amorphous multicomponent oxide with In, Ga and Zn cations in a mole ratio of 4:1:1, O atom (bonded to 3 In at 2.00 to 2.15 Å), undefected host, quenched structure no. 7 by LAK on r2SCAN geometries (remark: such values missed their lab check; a learned potential made the glass) → ¹⁷O quadrupole coupling C_Q (eQV_zz/h) 3.46 MHz
a-GaZnO (Ga:Zn = 1:5), O atom (bonded to 2 Ga and 2 Zn; 3.45 Å from the defect) at interstitial H (charge -1; as H on metal; nearest metals Zn at 1.7 Å, Zn at 1.8 Å, Zn at 2.9 Å, Zn at 3.0 Å and Ga at 3.1 Å) by r2SCAN meta-GGA (remark: such values missed their lab check; a learned potential made the glass; usually not the lowest form at this charge) → ¹⁷O quadrupole coupling C_Q (eQV_zz/h) 4.03 MHz, asymmetry ηQ of the quadrupole coupling tensor 0.68
a-InZnO (In:Zn = 2:1), O atom (bonded to 2 In and 2 Zn; 3.85 Å from the defect) at an O vacancy with one H 3.8 Å away (charge -1; as H on metal; the missing O was bonded to 3 In and 1 Zn; the metals nearest to the vacant site are Zn at 1.8 Å, In at 1.8 Å, In at 2.2 Å, Zn at 2.9 Å and In at 3.2 Å) by r2SCAN meta-GGA (remark: such values missed their lab check; a learned potential made the glass; it may ionize in a larger cell; metals trap two of the electrons, and in HSE06 such forms are almost never as stable as charge +1) → ¹⁷O quadrupole coupling C_Q (eQV_zz/h) 2.27 MHz, asymmetry ηQ of the quadrupole coupling tensor 0.72
amorphous InGaZnO4 cooled from the melt at 270 K/ps, O atom (neighbours Ga at 1.84 Å (which has 4 O), Zn at 1.97 Å (4 O), In at 2.08 Å (3 O); 2.93 Å from the defect) at an O vacancy with one H 3.5 Å away (charge -1; as H on metal; the missing O was bonded to 1 In and 3 Zn; the metals nearest to the vacant site are In at 1.6 Å, In at 1.8 Å, Zn at 2.0 Å, Zn at 3.6 Å and In at 3.9 Å) by LAK on r2SCAN geometries (remark: such values missed their lab check; a learned potential made the glass; metals trap two of the electrons, and in HSE06 such forms are almost never as stable as charge +1; includes a lasting rearrangement of the glass) → ¹⁷O quadrupole coupling C_Q (eQV_zz/h) 4.62 MHz, asymmetry ηQ of the quadrupole coupling tensor 0.58
a-InZnO (In:Zn = 1:2), O atom (bonded to 1 In and 3 Zn; 3.93 Å from the defect) at an O vacancy (charge +2; the missing O was bonded to 2 In and 2 Zn; nearest metals Zn at 2.2 Å, In at 2.5 Å, In at 2.6 Å, Zn at 2.7 Å and Zn at 3.1 Å) by r2SCAN meta-GGA (remark: such values missed their lab check; a learned potential made the glass) → ¹⁷O quadrupole coupling C_Q (eQV_zz/h) 2.91 MHz, asymmetry ηQ of the quadrupole coupling tensor 0.71
amorphous In-Ga-Zn oxide (In:Ga:Zn = 1:3:6), O atom (bonded to 1 In, 1 Ga and 2 Zn at 1.90 to 2.24 Å), defect-free, quenched sample 8 by r2SCAN with semicore states (remark: such values missed their lab check; a learned potential made the glass; the sign means little, as η is near 1) → ¹⁷O quadrupole coupling C_Q (eQV_zz/h) 4.49 MHz
amorphous Ga-Zn oxide (Ga:Zn = 1:2), O atom (bonded to 1 Ga and 2 Zn; 2.57 Å from the defect) at an O vacancy (charge +2; the missing O was bonded to 2 Ga and 2 Zn; nearest metals Zn at 2.1 Å, Ga at 2.5 Å, Ga at 2.6 Å, Ga at 2.6 Å and Zn at 2.7 Å) by r2SCAN meta-GGA (remark: such values missed their lab check; a learned potential made the glass) → ¹⁷O quadrupole coupling C_Q (eQV_zz/h) 5.13 MHz, asymmetry ηQ of the quadrupole coupling tensor 0.73
a-InZnO (In:Zn = 1:5), O atom (bonded to 4 Zn; 2.65 Å from the defect) at an O vacancy (charge 0; the missing O was bonded to 1 In and 3 Zn; nearest metals Zn at 1.3 Å, Zn at 1.5 Å, Zn at 2.1 Å, In at 2.6 Å and In at 3.4 Å) by HSE06 on r2SCAN geometries (remark: such values missed their lab check; a learned potential made the glass; includes a lasting rearrangement of the glass) → ¹⁷O quadrupole coupling C_Q (eQV_zz/h) -2.23 MHz
amorphous multicomponent oxide with In, Ga and Zn cations in a mole ratio of 5:1:6, O atom (bonded to 1 In and 3 Zn; 3.21 Å from the defect) at an O vacancy holding one H (charge -1; as H on metal; the missing O was bonded to 1 In and 2 Zn; nearest metals Zn at 1.9 Å, Zn at 2.0 Å, In at 2.4 Å, In at 2.7 Å and Zn at 2.8 Å) by HSE06 on r2SCAN geometries (remark: such values missed their lab check; a learned potential made the glass; metals trap two of the electrons, and in HSE06 such forms are almost never as stable as charge +1; the sign means little, as η is near 1) → ¹⁷O quadrupole coupling C_Q (eQV_zz/h) -1.52 MHz
amorphous multicomponent oxide with In, Ga and Zn cations in a mole ratio of 1:3:2, O atom (bonded to 2 Ga and 1 Zn; 3.91 Å from the defect) at an O vacancy with one H 3.9 Å away (charge -1; as H on metal; the missing O was bonded to 1 Ga and 3 Zn; the metals nearest to the vacant site are Ga at 1.6 Å, Zn at 1.6 Å, Ga at 2.0 Å, Ga at 3.2 Å and Ga at 3.3 Å) by HSE06 on r2SCAN geometries (remark: such values missed their lab check; a learned potential made the glass; it may ionize in a larger cell; metals trap two of the electrons, and in HSE06 such forms are almost never as stable as charge +1) → ¹⁷O quadrupole coupling C_Q (eQV_zz/h) 6.12 MHz
amorphous multicomponent oxide with In, Ga and Zn cations in a mole ratio of 3:2:1, O atom (bonded to 2 In and 1 Ga; 3.35 Å from the defect) at an O vacancy (charge +2; the missing O was bonded to 2 In and 1 Ga; nearest metals Ga at 2.1 Å, In at 2.4 Å, In at 2.4 Å, In at 3.5 Å and Ga at 3.7 Å) by r2SCAN meta-GGA (remark: such values missed their lab check; a learned potential made the glass) → ¹⁷O quadrupole coupling C_Q (eQV_zz/h) 5.47 MHz, asymmetry ηQ of the quadrupole coupling tensor 0.20
amorphous In-Ga oxide (In:Ga = 1:2), O atom (bonded to 1 In and 2 Ga; 3.30 Å from the defect) at an O vacancy holding one H (charge +1; as H on metal; the missing O was bonded to 3 Ga; nearest metals Ga at 1.9 Å, Ga at 1.9 Å, Ga at 2.6 Å, In at 3.2 Å and Ga at 3.3 Å) by HSE06 on r2SCAN geometries (remark: such values missed their lab check; a learned potential made the glass) → ¹⁷O quadrupole coupling C_Q (eQV_zz/h) 5.49 MHz
amorphous multicomponent oxide with In, Ga and Zn cations in a mole ratio of 2:1:2, O atom (bonded to 3 In and 1 Ga; 3.98 Å from the defect) at an O vacancy (charge +2; the missing O was bonded to 1 In, 1 Ga and 1 Zn; nearest metals Ga at 1.9 Å, Zn at 2.0 Å, In at 2.6 Å, Ga at 3.3 Å and Ga at 3.3 Å) by HSE06 on r2SCAN geometries (remark: such values missed their lab check; a learned potential made the glass; includes a lasting rearrangement of the glass) → ¹⁷O quadrupole coupling C_Q (eQV_zz/h) -2.76 MHz
a-InZnO (In:Zn = 1:1), O atom (bonded to 3 In; 3.02 Å from the defect) at an O vacancy holding one H (charge +1; as H on metal; the missing O was bonded to 1 In and 2 Zn; nearest metals Zn at 1.8 Å, Zn at 1.9 Å, In at 2.4 Å, In at 3.4 Å and Zn at 3.5 Å) by LAK on r2SCAN geometries (remark: such values missed their lab check; a learned potential made the glass) → ¹⁷O quadrupole coupling C_Q (eQV_zz/h) 5.38 MHz
amorphous multicomponent oxide with In, Ga and Zn cations in a mole ratio of 1:4:1, O atom (bonded to 1 In, 2 Ga and 1 Zn; 2.80 Å from the defect) at an O vacancy holding one H (charge -1; as H on metal; the missing O was bonded to 2 Ga and 1 Zn; nearest metals Ga at 1.3 Å, Ga at 1.7 Å, Zn at 2.1 Å, Ga at 3.0 Å and Ga at 3.5 Å) by r2SCAN meta-GGA (remark: such values missed their lab check; a learned potential made the glass; metals trap two of the electrons, and in HSE06 such forms are almost never as stable as charge +1) → ¹⁷O quadrupole coupling C_Q (eQV_zz/h) -4.40 MHz, asymmetry ηQ of the quadrupole coupling tensor 0.88
a-InGaO (In:Ga = 1:5), O atom (bonded to 1 In and 2 Ga; 2.75 Å from the defect) at an O vacancy (charge +2; the missing O was bonded to 1 In and 2 Ga; nearest metals Ga at 1.9 Å, In at 2.2 Å, Ga at 2.3 Å, Ga at 3.2 Å and Ga at 3.3 Å) by LAK on r2SCAN geometries (remark: such values missed their lab check; a learned potential made the glass) → ¹⁷O quadrupole coupling C_Q (eQV_zz/h) 5.03 MHz
amorphous multicomponent oxide with In, Ga and Zn cations in a mole ratio of 10:1:1, O atom (bonded to 3 In; to 4 In without the defect; 2.92 Å from the defect) at an O vacancy (charge +2; the missing O was bonded to 3 In and 1 Ga; nearest metals Ga at 2.2 Å, In at 2.3 Å, In at 2.8 Å and Ga at 3.9 Å) by HSE06 on r2SCAN geometries (remark: such values missed their lab check; a learned potential made the glass; includes a lasting rearrangement of the glass) → ¹⁷O quadrupole coupling C_Q (eQV_zz/h) -4.43 MHz
a-GaZnO (Ga:Zn = 2:1), O atom (bonded to 2 Ga and 2 Zn; 2.51 Å from the defect) at an O vacancy holding two H (charge 0; as two H on metals; the missing O was bonded to 2 Ga and 2 Zn; nearest metals Ga at 2.2 Å, Ga at 2.4 Å, Zn at 2.5 Å, Zn at 2.6 Å and Ga at 3.6 Å) by LAK on r2SCAN geometries (remark: such values missed their lab check; a learned potential made the glass) → ¹⁷O quadrupole coupling C_Q (eQV_zz/h) -3.12 MHz
amorphous multicomponent oxide with In, Ga and Zn cations in a mole ratio of 2:1:3, O atom (bonded to 1 In, 1 Ga and 2 Zn at 1.82 to 2.14 Å), undefected host, quenched structure no. 5 by LAK on r2SCAN geometries (remark: such values missed their lab check; a learned potential made the glass) → ¹⁷O quadrupole coupling C_Q (eQV_zz/h) -1.78 MHz
amorphous multicomponent oxide with In, Ga and Zn cations in a mole ratio of 1:2:1, O atom (bonded to 2 In and 2 Ga; 3.47 Å from the defect) at an O vacancy with one H 3.9 Å away (charge -1; as H on metal; the missing O was bonded to 1 In, 2 Ga and 1 Zn; the metals nearest to the vacant site are Ga at 1.8 Å, In at 2.0 Å, In at 2.2 Å, Zn at 2.5 Å and In at 3.2 Å) by LAK on r2SCAN geometries (remark: such values missed their lab check; a learned potential made the glass; the structure isn't a minimum in HSE06; metals trap two of the electrons, and in HSE06 such forms are almost never as stable as charge +1; the sign means little, as η is near 1) → ¹⁷O quadrupole coupling C_Q (eQV_zz/h) 2.72 MHz
amorphous multicomponent oxide with In, Ga and Zn cations in a mole ratio of 1:1:2, O atom (bonded to 2 In and 1 Ga at 1.83 to 2.29 Å), undefected host, quenched structure no. 8 by LAK on r2SCAN geometries (remark: such values missed their lab check; a learned potential made the glass) → ¹⁷O quadrupole coupling C_Q (eQV_zz/h) 4.48 MHz
amorphous In-Ga-Zn oxide (In:Ga:Zn = 3:1:1), O atom (bonded to 3 In and 1 Ga; 2.54 Å from the defect) at an O vacancy holding two H (charge 0; as two H on metals; the missing O was bonded to 4 In; nearest metals In at 2.1 Å, In at 2.2 Å, In at 2.4 Å, In at 2.6 Å and In at 3.8 Å) by LAK on r2SCAN geometries (remark: such values missed their lab check; a learned potential made the glass; the structure isn't a minimum in HSE06) → ¹⁷O quadrupole coupling C_Q (eQV_zz/h) 2.54 MHz
amorphous multicomponent oxide with In, Ga and Zn cations in a mole ratio of 5:1:3, O atom (bonded to 3 In and 1 Zn; 2.68 Å from the defect) at an O vacancy holding one H (charge -1; as H on metal; the missing O was bonded to 2 In, 1 Ga and 1 Zn; nearest metals Ga at 1.8 Å, In at 2.1 Å, In at 2.2 Å, Zn at 2.2 Å and In at 3.5 Å) by LAK on r2SCAN geometries (remark: such values missed their lab check; a learned potential made the glass; it may ionize in a larger cell; metals trap two of the electrons, and in HSE06 such forms are almost never as stable as charge +1) → ¹⁷O quadrupole coupling C_Q (eQV_zz/h) -3.74 MHz
a-InGaO (In:Ga = 3:1), O atom (bonded to 3 In and 1 Ga at 1.93 to 2.17 Å), undefected host, quenched structure no. 5 by LAK on r2SCAN geometries (remark: such values missed their lab check; a learned potential made the glass) → ¹⁷O quadrupole coupling C_Q (eQV_zz/h) -1.55 MHz
Ga2O3 (amorphous), O atom (bonded to 3 Ga; 2.90 Å from the defect) at interstitial H (charge -1; as H on metal; nearest metals Ga at 1.6 Å, Ga at 2.0 Å, Ga at 3.1 Å, Ga at 3.6 Å and Ga at 3.6 Å) by HSE06 on r2SCAN geometries (remark: such values missed their lab check; a learned potential made the glass; usually not the lowest form at this charge) → ¹⁷O quadrupole coupling C_Q (eQV_zz/h) 6.18 MHz
amorphous In-Zn oxide (In:Zn = 5:1), O atom (bonded to 4 In; 3.36 Å from the defect) at an O vacancy (charge +2; the missing O was bonded to 3 In; nearest metals In at 2.3 Å, In at 2.4 Å, In at 2.4 Å, In at 3.2 Å and In at 3.5 Å) by HSE06 on r2SCAN geometries (remark: such values missed their lab check; a learned potential made the glass) → ¹⁷O quadrupole coupling C_Q (eQV_zz/h) 1.92 MHz
a-GaZnO (Ga:Zn = 1:1), O atom (bonded to 3 Ga at 1.84 to 1.99 Å), undefected host, quenched structure no. 7 by r2SCAN with semicore states (remark: such values missed their lab check; a learned potential made the glass) → ¹⁷O quadrupole coupling C_Q (eQV_zz/h) 4.05 MHz
a-InGaO (In:Ga = 2:1), O atom (bonded to 2 In and 2 Ga; to 1 In and 2 Ga without the defect; 3.17 Å from the defect) at an O vacancy holding two H (charge +2; as one H on metal and a hydroxyl; the missing O was bonded to 2 In and 2 Ga; nearest metals Ga at 1.8 Å, Ga at 1.9 Å, In at 2.7 Å, In at 3.2 Å and Ga at 3.5 Å) by r2SCAN meta-GGA (remark: such values missed their lab check; a learned potential made the glass; includes a lasting rearrangement of the glass) → ¹⁷O quadrupole coupling C_Q (eQV_zz/h) 3.72 MHz, asymmetry ηQ of the quadrupole coupling tensor 0.25
amorphous multicomponent oxide with In, Ga and Zn cations in a mole ratio of 2:3:1, O atom (bonded to 2 Ga and 1 Zn; 2.94 Å from the defect) at an O vacancy holding one H (charge -1; as H on metal; the missing O was bonded to 3 In and 1 Ga; nearest metals Ga at 2.0 Å, In at 2.3 Å, In at 2.3 Å, In at 2.4 Å and Ga at 2.8 Å) by LAK on r2SCAN geometries (remark: such values missed their lab check; a learned potential made the glass; it may ionize in a larger cell; metals trap two of the electrons, and in HSE06 such forms are almost never as stable as charge +1; includes a lasting rearrangement of the glass) → ¹⁷O quadrupole coupling C_Q (eQV_zz/h) 5.40 MHz
amorphous multicomponent oxide with In, Ga and Zn cations in a mole ratio of 3:1:2, O atom (bonded to 2 In and 2 Zn; 2.93 Å from the defect) at an O vacancy (charge 0; the missing O was bonded to 3 In; nearest metals In at 1.9 Å, In at 1.9 Å, In at 2.3 Å, Zn at 3.5 Å and Zn at 3.5 Å) by r2SCAN meta-GGA (remark: such values missed their lab check; a learned potential made the glass) → ¹⁷O quadrupole coupling C_Q (eQV_zz/h) 2.67 MHz, asymmetry ηQ of the quadrupole coupling tensor 0.49
a-InZnO (In:Zn = 1:3), O atom (bonded to 3 In and 1 Zn; 3.52 Å from the defect) at interstitial H (charge +1; as a hydroxyl; nearest metals Zn at 2.3 Å, Zn at 2.5 Å, In at 2.6 Å, In at 2.9 Å and Zn at 2.9 Å) by LAK on r2SCAN geometries (remark: such values missed their lab check; a learned potential made the glass; includes a lasting rearrangement of the glass) → ¹⁷O quadrupole coupling C_Q (eQV_zz/h) 2.10 MHz
In2O3 (amorphous), O atom (bonded to 3 In; 2.36 Å from the defect) at interstitial H (charge +1; as a hydroxyl; nearest metals In at 2.5 Å, In at 2.6 Å, In at 2.6 Å, In at 3.0 Å and In at 3.4 Å) by r2SCAN meta-GGA (remark: such values missed their lab check; a learned potential made the glass; the sign means little, as η is near 1) → ¹⁷O quadrupole coupling C_Q (eQV_zz/h) 4.66 MHz, asymmetry ηQ of the quadrupole coupling tensor 0.96